Simulation summary

When Na4MgSi2Se6 (#5) (uniaxially strained by -3% along [100]) is calculated with HSE06 (remark: doubtful), the me* is 0.71 m₀.
When C6H2B2Cl2Se4 (#2) (-1% isotropic strain within the (001) plane) is calculated with BEEF-vdW, the me* is 1.20 m₀.
We ran r2SCAN on rubidium magnesium cadmium fluoride (Rb2MgCdF6) (#225) (-1% isotropic strain within the (001) plane) and found that its me* is 0.54 m₀.
We ran HSE06+D3 on C10H8 (P21/c) (at 1 GPa) and found that its me* is 3.00 m₀.
When silver lanthanum gallium oxide (Ag3LaGa2O6) (#12) is calculated with HSE06, the me* is 0.40 m₀.
When copper zinc scandium selenide (CuZnScSe3) (#8) is calculated with r2SCAN, the me* is 1.59 m₀.
We ran PBEsol on TiSi2O6 (C2) (+1.2% uniaxial strain along [010]) (remark: doubtful) and found that its me* is 5.07 m₀.
When intermetallic Rb3LiAg2Bi2 (#6) is calculated with PBEsol, the me* is 0.22 m₀.
When calcium bismuth oxide (CaBi2O6) (#162) (+0.5% isotropic strain within the (10-10) plane) is calculated with HSE06, the me* is 0.38 m₀.
We ran BEEF-vdW on Cs2KCrBrCl5 (#107) and found that its me* is 1.38 m₀.
We ran HSE06 on BeCd4S5 (I-4) (+2.25% biaxial strain in the (001) plane, other dimensions held) and found that its me* is 0.19 m₀.
When HgBe4SSe4 (#160) is calculated with PBEsol, the me* is 0.23 m₀.
When Cd3SnSi2O8 (C2/m) is calculated with PBEsol+U, the me* is 0.65 m₀.
When CdZrN2 (I41/amd) is calculated with LDA, the me* is 0.21 m₀.
When As4Te3S3 (#8) (+1.2% isotropic strain within the (001) plane) is calculated with HSE06+D3 (remark: doubtful), the me* is 0.28 m₀.
We ran r²SCAN-L on lead yttrium molybdenum oxide (Pb3Y2MoO9) (#164) and found that its me* is 0.66 m₀.
When C2H7N3O2 (#2) (pressure: 2 GPa) is calculated with rev-vdW-DF2, the me* is 3.14 m₀.
When potassium barium arsenide (KBaAs) (#216) is calculated with LDA, the me* is 0.23 m₀.
When CTe2 (carbon ditelluride) (#62) is calculated with r²SCAN+D3(BJ), the me* is 0.87 m₀.
When GeSb4S7 (P-3m1) (+0.75% biaxial strain in the (0001) plane) is calculated with GLLB-SC, the me* is 0.25 m₀.
We ran LDA on KAuCl4 (potassium tetrachloroaurate) (#14) and found that its me* is 0.64 m₀.
We ran r2SCAN on SnZn4S3Se2 (Imm2) and found that its me* is 1.49 m₀.
When MgZn5Se2Te4 (#156) is calculated with PBEsol, the me* is 0.11 m₀.
We ran r2SCAN on Sn5Ge3O8 (I4mm) (on the lattice of Pb5Ge3O8) and found that its me* is 0.36 m₀.